Simulation summary

- sapphire (aluminum(III) oxide), Si at the Al position next to Ca at the Al position, charge +2, spin 1, about C1 symmetry, nucleus: Ca with 6 O at 2.07 to 2.35 Å, part of the defect, 4.13 Å from the atom with the most spin: HSE06 (remark: the isotropic part lacks core polarization) smallest principal ⁴³Ca hyperfine interaction constant by absolute value -9.35 MHz, ⁴³Ca hyperfine tensor eigenvalue of intermediate absolute value -12.1 MHz, largest-magnitude principal value of the ⁴³Ca hyperfine tensor -15.7 MHz